Simulation summary

| Crystal | Symmetry | Theory | Result |
|---|---|---|---|
| Li$_4$MnTiO$_6$ | C2 | r2SCAN+U | convex hull distance ΔE$_{hull}$ 6 meV per atom; D$_{calc}$ 3.67 g cm⁻³ |
| Cs$_6$RaCl$_8$ | Fm$\bar{3}$m | r2SCAN+rVV10 | convex hull distance ΔE$_{hull}$ 71 meV per atom; cohesive energy per atom 3.52 eV/atom; D$_{calc}$ 3.25 g cm⁻³; formation energy with SOC -2.396 eV/atom |